First-principles data

crystal	symmetry	system	theory	remark	result
intermetallic CuAl₂	I4/mcm	Nb randomly substituted for Al, 11.9 defects per 100 lattice sites, i.e. 18% of the Al sublattice, static lattice, directionally averaged	PBEsol + Kubo-Greenwood	-	residual (zero-temperature) resistivity 120 micro-ohm cm; ρ_res/c (c = defect concentration) 10 μΩ cm per % of sites
titanium silicide (TiSi₂)	Cmcm	O atoms dispersed at random in the lattice interstices, 6.1 per 100 lattice sites, begun on the site that a later DFT search found, atoms at rest, averaged over directions	PBEsol + Kubo-Greenwood	not checked against measurements	residual (zero-temperature) resistivity 127 micro-ohm cm; ρ_res/c (c = defect concentration) 21 μΩ cm per % of sites
Cu	Fm-3m	Mg randomly substituted for Cu, defect-to-lattice-site ratio 12.0:100, frozen ions, orientationally averaged	LDA + Kubo-Greenwood on PBEsol geometries	-	residual (zero-temperature) resistivity 6.0 micro-ohm cm; ρ_res/c (c = defect concentration) 0.50 μΩ cm per % of sites
Al	Fm-3m	Ta randomly substituted for Al, defect-to-lattice-site ratio 2.9:100, frozen ions, orientationally averaged	PBEsol + Kubo-Greenwood	-	residual (zero-temperature) resistivity 17.0 micro-ohm cm; ρ_res/c (c = defect concentration) 5.9 μΩ cm per % of sites
NiAl	Pm-3m	randomly placed F atoms on Ni sites, 2.8 per 100 lattice sites, or 6% of the Ni sites, atoms at rest, averaged over directions	PBEsol + Kubo-Greenwood	many defects may have changed form on relaxing	residual (zero-temperature) resistivity 29.2 micro-ohm cm; ρ_res/c (c = defect concentration) 10 μΩ cm per % of sites
Ni2Al3	P-3m1	antisite disorder, long-range order parameter 0.50, where 1 is ordered and 0 random, atoms at rest, averaged over directions	LDA + Kubo-Greenwood on PBEsol geometries	not checked against measurements; the lattice partly rebuilt itself on relaxing; not fully relaxed	residual (zero-temperature) resistivity 79.9 micro-ohm cm
Ir	Fm-3m	randomly placed Ge atoms on Ir sites, 5.8 per 100 lattice sites, atoms at rest, averaged over directions	r²SCAN + Kubo-Greenwood on PBEsol geometries	-	residual (zero-temperature) resistivity 25.6 micro-ohm cm; ρ_res/c (c = defect concentration) 4.4 μΩ cm per % of sites
Rh	Fm-3m	W randomly substituted for Rh, defect-to-lattice-site ratio 5.8:100, frozen ions, orientationally averaged	LDA + Kubo-Greenwood on PBEsol geometries	-	residual (zero-temperature) resistivity 13.5 micro-ohm cm; ρ_res/c (c = defect concentration) 2.3 μΩ cm per % of sites